DFT results

| formula | space group | theory | result |
|---|---|---|---|
| ReTcO6 | Fm-3m | r2SCAN | mean Bader charge (Re) 3.04 e; mean Bader charge (Tc) 2.60 e; mean Bader charge (O) -0.94 e |
| PdTi₃Zn₂ | P4mm, No. 99 | r2SCAN | colour CIELAB (L*) 81; colour CIELAB (a*) -4; colour CIELAB (b*) 9; colour CIELAB (C*) 10 |